Calculated properties

Calculations on TaBiV₂O₁₀ (Amm2, orthorhombic) (in the TaNbV₂O₁₀ lattice) with hybrid DFT (HSE06) yield a computed band gap of 2.50 eV.

With hybrid DFT (HSE06), we obtain for Na2CdCl4 (Cmmm) (on the lattice of Na2CdBr4) a computed band gap of 5.08 eV.

Calculations on GaScIn₂N₄ (Cm, monoclinic) (biaxially strained by +2% in the (100) plane) with hybrid DFT (HSE06) yield a computed band gap of 1.96 eV.

Calculations on Sr3NF3 (Pm-3m) with DFT-PBEsol yield a computed band gap of 1.14 eV.

Calculations on InAl₃N₃P (Pm, monoclinic) with sX-LDA yield a computed band gap of 0.18 eV.

Calculations on CoPtCu (P4/nmm, tetragonal) with hybrid DFT (HSE06) yield a computed band gap of 0.00 eV.

Calculations on BeZn₄S₅ (I4̄m2, tetragonal) (biaxially strained by -1.2% in the (001) plane) with hybrid DFT (HSE06) yield a computed band gap of 3.68 eV.

With hybrid DFT (HSE06), we obtain for BaPdZn₂Si (I4mm, tetragonal) (applied [110]–[001] shear of +3%) a computed band gap of 0.00 eV.

With hybrid DFT (HSE06), we obtain for KGeNO (Pmmn) a computed band gap of 2.78 eV.

Calculations on TiCuZn (P6₃/mmc, hexagonal) with hybrid DFT (HSE06) yield a computed band gap of 0.00 eV.

With hybrid DFT (HSE06), we obtain for Fr2KAsH2F4 (I4/mmm) a computed band gap of 3.08 eV.

With PBE0, we obtain for In₄C₂SSe (I4̄, tetragonal) a computed band gap of 1.87 eV.